Computed values

C6H14CuN4O12 (P-1) / r2SCAN+rVV10 / shear modulus: 11.7 GPa / tensile modulus: 30.3 GPa / Poisson's ratio (μ): 0.30 / ρ: 2.08 g/cc / bulk modulus of elasticity: 16.4 GPa / elastic anisotropy (universal index): 6.6
monoclinic CsRbS₂SnTe (C2/m) / r2SCAN+rVV10 / shear modulus: 6.7 GPa / tensile modulus: 17.6 GPa / Poisson's ratio (μ): 0.31 / ρ: 3.95 g/cc / bulk modulus of elasticity: 15.1 GPa / elastic anisotropy (universal index): 5.7
rhombohedral MgO₃Pt (R3c) / DFT (r2SCAN) / shear modulus: 95.3 GPa / tensile modulus: 247 GPa / Poisson's ratio (μ): 0.30 / ρ: 8.46 g/cc / bulk modulus of elasticity: 201 GPa / elastic anisotropy (universal index): 0.68
hexagonal Ca₁₀Ge₃Pt₇ (P6₃/mcm) / DFT (r2SCAN) / shear modulus: 25.2 GPa / tensile modulus: 67.8 GPa / Poisson's ratio (μ): 0.35 / ρ: 7.05 g/cc / bulk modulus of elasticity: 73.0 GPa / elastic anisotropy (universal index): 0.34
trigonal Ge₂K₂O₇Pb₂ (P3̄) / DFT (r2SCAN) / shear modulus: 24.0 GPa / tensile modulus: 60.9 GPa / Poisson's ratio (μ): 0.27 / ρ: 5.43 g/cc / bulk modulus of elasticity: 41.5 GPa / elastic anisotropy (universal index): 0.67
triclinic AlBa₂Cu₂F₁₂ (P1̄) / DFT (r2SCAN) / shear modulus: 30.5 GPa / tensile modulus: 79.2 GPa / Poisson's ratio (μ): 0.30 / ρ: 4.97 g/cc / bulk modulus of elasticity: 64.7 GPa / elastic anisotropy (universal index): 0.64
orthorhombic Ca₂Mg₂Zn (Cmc2₁) / DFT (r2SCAN) / shear modulus: 14.0 GPa / tensile modulus: 36.3 GPa / Poisson's ratio (μ): 0.30 / ρ: 2.40 g/cc / bulk modulus of elasticity: 28.9 GPa / elastic anisotropy (universal index): 2.7
rhombohedral FeTa₂V₃ (R3̄m) / DFT (r2SCAN) / shear modulus: 93.2 GPa / tensile modulus: 243 GPa / Poisson's ratio (μ): 0.30 / ρ: 10.9 g/cc / bulk modulus of elasticity: 208 GPa / elastic anisotropy (universal index): 0.05
trigonal InSn₂Te₃ (P3̄m1) / r2SCAN+rVV10 / shear modulus: 21.2 GPa / tensile modulus: 55.3 GPa / Poisson's ratio (μ): 0.30 / ρ: 6.59 g/cc / bulk modulus of elasticity: 47.2 GPa / elastic anisotropy (universal index): 2.4
tetragonal Al₄Nb₂Sc (I4/mmm) / DFT (r2SCAN) / shear modulus: 83.8 GPa / tensile modulus: 205 GPa / Poisson's ratio (μ): 0.22 / ρ: 4.51 g/cc / bulk modulus of elasticity: 124 GPa / elastic anisotropy (universal index): 0.29
NaSmGeO4 (Pnma) / DFT (r2SCAN) / shear modulus: 42.2 GPa / tensile modulus: 109 GPa / Poisson's ratio (μ): 0.30 / ρ: 5.07 g/cc / bulk modulus of elasticity: 89.7 GPa / elastic anisotropy (universal index): 0.01; vs measured: NaSmGeO4 (Pna21): density = 5.13 g/cm³ (single crystal, X-ray density, X-ray diffraction)
monoclinic Ca₃NiSi₃ (C2/m) / DFT (r2SCAN) / shear modulus: 29.4 GPa / tensile modulus: 74.8 GPa / Poisson's ratio (μ): 0.27 / ρ: 2.98 g/cc / bulk modulus of elasticity: 48.9 GPa / elastic anisotropy (universal index): 2.6
BaBi2Mo4O16 (C2/c) / DFT (r2SCAN) / shear modulus: 26.5 GPa / tensile modulus: 66.5 GPa / Poisson's ratio (μ): 0.25 / ρ: 5.93 g/cc / bulk modulus of elasticity: 43.4 GPa / elastic anisotropy (universal index): 0.29
tetragonal BaFe₂NdO₅ (P4/mmm) / r2SCAN+U / shear modulus: 77.8 GPa / tensile modulus: 198 GPa / Poisson's ratio (μ): 0.27 / ρ: 6.56 g/cc / bulk modulus of elasticity: 140 GPa / elastic anisotropy (universal index): 0.49
hexagonal Fe₆ScSn₆ (P6/mmm) / DFT (r2SCAN) / shear modulus: 65.3 GPa / tensile modulus: 163 GPa / Poisson's ratio (μ): 0.25 / ρ: 8.16 g/cc / bulk modulus of elasticity: 107 GPa / elastic anisotropy (universal index): 0.34
tetragonal CrNi₅Zn₄ (P4/mmm) / DFT (r2SCAN) / shear modulus: 77.4 GPa / tensile modulus: 201 GPa / Poisson's ratio (μ): 0.30 / ρ: 8.68 g/cc / bulk modulus of elasticity: 168 GPa / elastic anisotropy (universal index): 1.8